Task: estimate the HSE06 ΔSCF result for an O atom (bonded to 4 Hf at 2.10 to 2.24 Å; 3.1 Å from the defect's centre; 2.6 Å into the monoclinic HfO2 from the interface) at an O vacancy (charge +2; 0.8 Å into the monoclinic HfO2 from the interface) in a stack of monoclinic HfO2(001) on amorphous SiO2 (remark: atoms' shifts narrowly missed their lab check; one small model of the interface).
Answer: O 1s BE shift vs. the same atom without the defect 0.89 eV

Task: estimate the PBEsol ΔSCF on r2SCAN geometries result for an O atom (bonded to 2 Hf at 2.08 Å and 2 Mo at 2.27 to 2.41 Å; 2.4 Å from the defect's centre; 1.9 Å into the monoclinic HfO2(010) from the electrode's outer plane) at an O vacancy (4.3 Å into the monoclinic HfO2(010) from the electrode's outer plane) in a stack of m-HfO2(010) between two Mo(110) contacts (5.6 extra O/nm²) (remark: atoms' shifts narrowly missed their lab check; one small model of the interface; a lower structure may be missing; the shift's zero is unsure by a few tenths of an eV).
Answer: O 1s BE shift (zero at the mean line of defect-free monoclinic HfO2(010), 3–5.5 Å from the metal) -0.16 eV, O 1s initial-state BE shift relative to the average for atoms between 3 and 5.5 Å from the metal in pristine monoclinic HfO2(010) 0.53 eV and final-state part of the O 1s CLS vs. the mean line in pristine m-HfO2(010) at 3–5.5 Å from the metal -0.69 eV